Calculated properties

formula, system, functional, remark, result
neutral Ga atom interacting with a neutral Lu atom in vacuum, "lowest state found, referenced to the free atoms", scalar-relativistic ωB97M-V, not checked against measurements, interaction energy (0.8 Å apart) 439.3 eV; interaction energy (0.9 Å apart) 265.8 eV; interaction energy (1 Å apart) 166.1 eV; interaction energy (1.1 Å apart) 105.8 eV; interaction energy (1.2 Å apart) 68.31 eV; interaction energy (1.3 Å apart) 44.65 eV
neutral Mg atom interacting with a neutral Sr atom in vacuum, "lowest state found, referenced to the free atoms", scalar-relativistic CCSD(T), not checked against measurements, interaction energy (0.6 Å apart) 550.5 eV; interaction energy (0.7 Å apart) 326.2 eV; interaction energy (0.8 Å apart) 207.1 eV; interaction energy (0.9 Å apart) 140.1 eV; interaction energy (1 Å apart) 98.98 eV; interaction energy (1.1 Å apart) 71.16 eV
an isolated pair of neutral Tc and W atoms, "lowest electronic state found, relative to the separate atoms", scalar-relativistic PBE0, not checked against measurements, interaction energy (0.8 Å apart) 625.4 eV; interaction energy (0.9 Å apart) 365.9 eV; interaction energy (1 Å apart) 215.5 eV
an isolated pair of neutral Li and Br atoms, "lowest electronic state found, relative to the separate atoms", scalar-relativistic ωB97M-V, not checked against measurements, interaction energy (1.4 Å apart) 2.554 eV; interaction energy (1.5 Å apart) 0.078 eV; interaction energy (1.6 Å apart) -1.623 eV; interaction energy (1.8 Å apart) -3.505 eV
neutral Re atom interacting with a neutral Au atom in vacuum, "lowest state found, referenced to the free atoms", scalar-relativistic MP2, not checked against measurements, interaction energy (0.45 Å apart) 7781.0 eV; interaction energy (0.5 Å apart) 5439.1 eV; interaction energy (1 Å apart) 320.8 eV
neutral Pd atom interacting with a neutral Te atom in vacuum, "lowest state found, referenced to the free atoms", scalar-relativistic CCSD(T), not checked against measurements, interaction energy (1 Å apart) 270.1 eV; interaction energy (1.1 Å apart) 174.2 eV; interaction energy (1.2 Å apart) 110.9 eV; interaction energy (1.3 Å apart) 70.36 eV; interaction energy (1.4 Å apart) 43.96 eV; interaction energy (1.5 Å apart) 26.90 eV
neutral Ar atom interacting with a neutral Kr atom in vacuum, "lowest state found, referenced to the free atoms", scalar-relativistic r2SCAN, this method missed its lab check on noble gases' repulsion below 80 eV, interaction energy (1.1 Å apart) 93.66 eV; interaction energy (1.2 Å apart) 65.72 eV; interaction energy (1.3 Å apart) 47.69 eV; interaction energy (1.4 Å apart) 35.72 eV; interaction energy (1.5 Å apart) 27.21 eV; interaction energy (1.6 Å apart) 20.42 eV
neutral Sr atom interacting with a neutral Cs atom in vacuum, "lowest state found, referenced to the free atoms", scalar-relativistic LDA, not checked against measurements, interaction energy (0.8 Å apart) 619.3 eV; interaction energy (0.9 Å apart) 399.8 eV; interaction energy (1 Å apart) 270.7 eV; interaction energy (1.1 Å apart) 188.6 eV; interaction energy (1.2 Å apart) 133.5 eV; interaction energy (1.3 Å apart) 95.31 eV